O on C's site next to a vacancy of C in 4H-SiC [P63mc] (on the hexagonal site of C and the quasi-cubic site of C, net spin 1 μB at charge +1 and 0 μB at charge 0) was studied in DD-r²SCAN (remark: from an extrapolated curve; such barriers missed their lab check, and real ones can be far lower), where its classical capture barrier from the configuration-coordinate curves (hole capture at charge 0) equals 2.01 eV.
P on N's site next to a vacancy of N in wurtzite GaN [P63mc] (net spin 0 μB at charge +1 and 1 μB at charge 0, in a metastable form at charge +1) was studied in HSE06 (remark: such barriers missed their lab check, and real ones can be far lower), where its classical capture barrier from the configuration-coordinate curves (electron capture at charge +1) equals 0.02 eV, its Marcus capture barrier (electron capture at charge +1) equals 0.02 eV, its classical capture barrier from the configuration-coordinate curves (hole capture at charge 0) equals 1.54 eV and its Marcus capture barrier (hole capture at charge 0) equals 1.26 eV.